crystal; space group; method; formation energy from the elements [eV atom⁻¹]
LiGeN; P6₃mc, hexagonal; r2SCAN+rVV10; -0.41
Pt₂RhGa; P4/mmm, tetragonal; DFT (r2SCAN); -0.42
Sr₂AuIn₆; P3̄m1, trigonal; DFT (r2SCAN); -0.47
La(SH)S; P2₁/m, monoclinic; DFT (r2SCAN); -1.64
La₅Sb₂; C2/c, monoclinic; r2SCAN+rVV10; -0.85
C₁₃H₉Cl₂NO₃S; P1̄, triclinic; r2SCAN+rVV10; -0.20
KH₂C₁₀O₈S₄; P1̄, triclinic; DFT (r2SCAN); -0.61
Li₂Pd(OH)₆; P3̄, trigonal; r2SCAN+rVV10; -1.23
EuCu2Si2; I4/mmm; DFT (r2SCAN); -0.50
ScZnAl; P63/mmc; DFT (r2SCAN); -0.47
C₆H₁₂CuN₂O₄; P2₁/c, monoclinic; r2SCAN+rVV10; -0.46
LiIr; P6̄m2, hexagonal; DFT (r2SCAN); -0.26
Ca2Cu5Zn5; Pmmm; DFT (r2SCAN); -0.22
Sr₂CaAg₄Zn₃; P4̄m2, tetragonal; DFT (r2SCAN); -0.21
YRhAl₂; Cmcm, orthorhombic; DFT (r2SCAN); -0.88
Ba₃SiI₂; Fddd, orthorhombic; r2SCAN+rVV10; -1.34